First-principles data

With HSE06 on r2SCAN geometries, we obtain for the 91 O atoms in amorphous oxide with a metal composition of In:Ga:Zn = 2:1:2 (quenched structure 2, no defects) (remark: such values missed their lab check; a learned potential made the glass) an absolute oxygen-17 quadrupolar coupling C_Q averaged over all oxygen atoms of 3.18 MHz, a mean absolute value of C_Q (e²qQ/h) for ¹⁷O at the 29 sites bound to 3 metal centres of 4.79 MHz and a mean absolute value of C_Q (e²qQ/h) for ¹⁷O at the 61 sites bound to 4 metal centres of 2.44 MHz.
With LAK on r2SCAN geometries, we obtain for the 90 O atoms in amorphous oxide with a metal composition of In:Ga:Zn = 1:1:2 (quenched structure 4, no defects) (remark: such values missed their lab check; a learned potential made the glass) an absolute oxygen-17 quadrupolar coupling C_Q averaged over all oxygen atoms of 3.30 MHz, a mean absolute value of C_Q (e²qQ/h) for ¹⁷O at the 37 sites bound to 3 metal centres of 4.20 MHz and a mean absolute value of C_Q (e²qQ/h) for ¹⁷O at the 53 sites bound to 4 metal centres of 2.67 MHz.